amorphous HfO₂ with 6.7×10¹⁴ OH/cm², tetrakis(ethylmethylamido)hafnium adsorbed, 1.19 nm² cell, gas at 10 Pa by transition-state theory on r2SCAN+rVV10 (remark: not checked against measurements; crowded by its periodic images; includes a rearrangement of the surface; one patch of a glass that a learned potential made) => log10 of the equilibrium fractional coverage by the intact molecule, ignoring reactions (250 °C) -0.1
clean (100)-oriented TiN surface, reaction [C7H6O]* + Ru(tmm)(CO)3 → [C7H6O]Ru(tmm)(CO)2* + CO (Ru(tmm)(CO)3 = tricarbonyl(trimethylenemethane)ruthenium) at a full inhibitor layer of benzaldehyde (bound by benzaldehyde → benzaldehyde*; 2.2 per nm²), less one molecule per cell,, 1.78 nm² cell, gas at 10 Pa by transition-state theory on rev-vdW-DF2//r2SCAN+rVV10 (remark: not checked against measurements; from a constrained structure, not a true saddle; with estimated vibrations) => Arrhenius activation energy of the reaction from the adsorbed state (250 °C) 1.52 eV, log10 of the rate constant of the reaction from the adsorbed state in s⁻¹ (250 °C) -1.6, log10 of the reaction probability per collision (250 °C) -13.6
bare W(110), reaction [C8H17S]* + MoCl5 → Cl* + [C8H17S]MoCl4 at a full inhibitor layer of 1-octanethiol (bound by OctSH → C8H17S* + ½ H2; 6.1 per nm²), 1.48 nm² cell by optB88-vdW//r2SCAN+rVV10 (remark: not checked against measurements; a higher saddle may lie on the way; the top may be a constrained point on the way into the layer) => transition-state energy (relative to the separated reactants) 2.42 eV
amorphous SiO₂ with 4.1×10¹⁴ OH/cm², reaction O-H* + Cu(hfac)2 → O-Cu(hfac)* + Hhfac (Cu(hfac)2 = bis(hexafluoroacetylacetonato)copper) at a full inhibitor layer of (dimethylamino)trimethylsilane (bound by SiMe3(NMe2) + H* → SiC3H9* + C2H7N; 2.8 per nm²), less one molecule per cell,, 1.45 nm² cell, gas at 10 Pa by transition-state theory on r2SCAN+rVV10 (remark: not checked against measurements; an unconfirmed saddle; one patch of a glass that a learned potential made; the slab has a lower form; with estimated vibrations) => Arrhenius activation energy of the reaction from the adsorbed state (250 °C) 1.17 eV, log10 of the prefactor of the reaction from the adsorbed state in s⁻¹ (250 °C) 12.2, log10 of the rate constant of the reaction from the adsorbed state in s⁻¹ (250 °C) 1.0, log10 of the reverse rate constant in s⁻¹ (250 °C) 11.7, log10 of the reaction probability per collision (250 °C) -9.1
bare (0001) face of ruthenium, reaction Hf(NMe2)4 → Hf(NMe2)3* + NMe2* (Hf(NMe2)4 = tetrakis(dimethylamido)hafnium) at a full inhibitor layer of butylsilane (bound by SiH3(nBu) → SiC4H10* + H2; 6.3 per nm²), less one molecule per cell,, 1.57 nm² cell by rev-vdW-DF2//r2SCAN+rVV10 (remark: not checked against measurements; a surface atom is drawn up, over an unknown barrier; from a constrained structure, not a true saddle; the reference layer relaxed to a lower form) => transition-state energy (relative to the separated reactants) 6.27 eV, activation barrier (from the adsorbed state) 6.83 eV, shift of the transition-state energy by the inhibitor (inhibited less uninhibited surface, each at its best site) 8.83 eV